Task: estimate the DFT (PBEsol) result for wurtzite GaN with La on 33.3% of the cation sites ((0001) film at 0% biaxial strain, one quasi-random Ga32La16N48 cell, single domain) (remark: not checked against measurements).
Answer: stiffness coefficient C11 160 GPa, stiffness coefficient C12 92 GPa, stiffness coefficient C13 100 GPa, stiffness coefficient C33 200 GPa and stiffness coefficient C44 32 GPa

Task: estimate the r2SCAN meta-GGA result for N at a Σ = 19 (116)[1$\bar{1}$0] symmetric tilt GB in body-centred cubic Mo (1 solute atom per 0.61 nm²) (remark: not checked against measurements).
Answer: ΔE$_{FS}$, interstitial solute from bulk Mo to the cleaved surface, solute not relocated after cleavage (negative if bound) -2.57 eV

Task: estimate the r2SCAN+rVV10 result for LaLuO$_3$ with the perovskite structure ((001)-oriented film under +3% biaxial strain, space group P21/m, pseudocubic setting with a ≤ b) (remark: this method missed its lab check; r2SCAN+rVV10 missed a lab check of how strain shifts anatase's soft mode).
Answer: soft-mode wavenumber along a 72 cm^-1, soft-mode frequency along the b axis 73 cm^-1, polar soft-mode frequency ω$_{SM}$ along c 123 cm^-1, Δε$_{soft}$/ε$_{ion}$ along a 0.19, soft-mode fraction of the ionic dielectric constant along b 0.30 and proportion of the ionic dielectric response along c arising from the soft phonon 0.18

Task: estimate the ωB97M-V/SMD//B3LYP-D4 with no outer waters result for the aqueous conversion of [In(C2O4)(H2O)4]⁺ (octahedral, singlet, ligand bound by 2 carboxyl O) to [In(C2O4)(H2O)5]⁺ (capped trigonal prismatic, singlet, ligand bound by 2 carboxyl O) (balanced by liquid water; ligand, in any protonation state: oxalate) (remark: not checked against measurements).
Answer: Gibbs energy change under standard-state conditions at 25 °C 8.7 kJ/mol